Computed values

We ran ωB97M-V//r2SCAN+rVV10 on the reaction Ru(acac)2(CO)2 → Ru(acac)2(CO)* + CO (Ru(acac)2(CO)2 = bis(acetylacetonato)dicarbonylruthenium) at a full inhibitor layer of (dimethylamino)trimethylsilane (bound by SiMe3(NMe2) + H* → SiC3H9* + C2H7N; 2.8 per nm²), less one molecule per cell, on a-SiO2 (4.1 OH/nm²) (1.45 nm² supercell) (remark: not checked against measurements; an unconfirmed saddle; one patch of a glass that a learned potential made; the slab has a lower form) and found that its energy of the transition state with respect to the separated reactants is 0.82 eV and its change in transition-state energy due to the inhibitor (inhibited − uninhibited, most favorable site on each) is 0.46 eV.
When the reaction [C5H7O2]* + MoO2Br2 → Br* + [C5H7O2]MoO2Br at a full inhibitor layer of acetylacetone (enol) (bound by Hacac + NH2* → C5H7O2* + NH3; 3.4 per nm²), less one molecule per cell, on NH2/NH-terminated amorphous Si3N4 (4.3 NH2/nm², 4.3 NH/nm²) (1.16 nm² supercell) is calculated with r2SCAN+rVV10 (remark: not checked against measurements; its edge-sharing tetrahedra may be unusually reactive; one patch of a glass that a learned potential made; the slab has a lower form), the energy of the transition state with respect to the separated reactants is 1.75 eV, the activation energy from the adsorbed state is 2.77 eV, the energy of the adsorbed products relative to the separated reactants is 0.24 eV and the energy of the separated products relative to the separated reactants is 0.18 eV.
When the reaction [C2H5O]* + MoO2Cl2 → Cl* + [C2H5O]MoO2Cl at a full inhibitor layer of ethanol (bound by EtOH → C2H5O* + ½ H2; 5.7 per nm²) on clean ruthenium (0001) surface (1.57 nm² supercell) is calculated with optB88-vdW//r2SCAN+rVV10 (remark: not checked against measurements; a higher saddle may lie on the way; a lower path may exist; the top may be a constrained point on the way into the layer), the energy of the transition state with respect to the separated reactants is -0.25 eV.